{"compound": "KSr3Cu4Cl12", "space_group": "R32", "method": "r2SCAN+U+rVV10", "calculated whole band gap of the insulating spin [eV]": 3.93}
{"compound": "Mn6RhPt", "space_group": "P4/mmm, No. 123", "method": "r²SCAN", "interband ε2 (0.5 eV)": 16, "interband ε2 (0.75 eV)": 19, "interband ε2 (1 eV)": 25, "interband ε2 (1.25 eV)": 30, "interband ε2 (1.5 eV)": 38, "interband ε2 (2 eV)": 29}
{"compound": "Mn(SO4)F", "space_group": "P-1, No. 2", "method": "r2SCAN+SOC", "magnetic anisotropy constant [MJ/m³]": 0.40, "magnetic anisotropy energy [meV per magnetic atom]": 0.21, "magnetic anisotropy field [T]": 1.8, "magnetic hardness parameter": 1.30, "bound on the energy product [kJ/m³]": 59, "spin magnetisation [T]": 0.54}
{"compound": "TaPt6Cu5", "space_group": "Cmmm, No. 65", "method": "r²SCAN", "interband ε2 (3 eV)": 17, "interband ε2 (5 eV)": 6.6}
{"compound": "Fe2PS3", "space_group": "Pm, No. 6", "method": "r²SCAN", "mean Bader charge (Fe) [e]": 0.73, "mean Bader charge (P) [e]": 0.04, "mean Bader charge (S) [e]": -0.50}
{"compound": "Cu2NiPS4", "space_group": "I-4, No. 82", "method": "r²SCAN", "hole mass (in the ab plane) [m_e]": 0.73, "hole mass (along c) [m_e]": 0.79}
{"compound": "K7BiO2", "space_group": "Cmmm, No. 65", "method": "r2SCAN+rVV10", "electrons per atom (filled shells, K 3p)": 5.9, "band centre from the valence band top (filled shells, K 3p) [eV]": -14.82, "electrons per atom (filled shells, Bi 6s)": 1.8, "band centre from the valence band top (filled shells, Bi 6s) [eV]": -9.27, "electrons per atom (filled shells, Bi 6p)": 4.6, "band centre from the valence band top (filled shells, Bi 6p) [eV]": -0.66}
{"compound": "Ba2BiMnO6", "space_group": "Fm-3m, No. 225", "method": "r2SCAN+U", "states at Fermi level with spin-orbit coupling [per eV per atom]": 0.08}
{"compound": "Mg3IO6", "space_group": "R-3, No. 148", "method": "r²SCAN", "energy above hull [meV/atom]": 45, "cohesive energy [eV/atom]": 4.24, "density [g/cm³]": 4.22, "formation energy with spin-orbit coupling [eV/atom]": -1.890}
{"compound": "Mg2NiPd", "space_group": "P4/mmm, No. 123", "method": "r²SCAN", "mean Bader charge (Mg) [e]": 1.57, "mean Bader charge (Ni) [e]": -1.55, "mean Bader charge (Pd) [e]": -1.60}
{"compound": "MnFe2Te3", "space_group": "P21/m", "method": "r2SCAN+rVV10", "states at Fermi level with spin-orbit coupling [per eV per atom]": 0.44}
{"compound": "FeSc2VO6", "space_group": "P1, No. 1", "method": "r2SCAN+U", "elastic constant (C45) [GPa]": -4.1, "elastic constant (C46) [GPa]": -7.1, "elastic constant (C56) [GPa]": 4.3}
{"compound": "K2ZnSn", "space_group": "Cmcm, No. 63", "method": "r²SCAN", "calculated least direct gap with spin-orbit coupling [eV]": 0.77}
{"compound": "CoFeS3", "space_group": "Cmc2_1, No. 36", "method": "r²SCAN", "nearest neighbours (Co–S) [Å]": 2.19, "nearest neighbours (Fe–S) [Å]": 2.23}
{"compound": "Cs2NaMoCl6 double perovskite", "space_group": "Fm-3m, No. 225", "method": "r2SCAN+U+rVV10", "magnetic moment [μB/atom]": 0.0}
{"compound": "TiV5Ir2", "space_group": "P-4m2, No. 115", "method": "r²SCAN", "electrons per atom (filled shells, Ti 3d)": 3.0, "band centre from the Fermi level (filled shells, Ti 3d) [eV]": -1.89, "electrons per atom (filled shells, V 3d)": 3.9, "band centre from the Fermi level (filled shells, V 3d) [eV]": -1.77, "electrons per atom (filled shells, Ir 5d)": 7.8, "band centre from the Fermi level (filled shells, Ir 5d) [eV]": -3.81}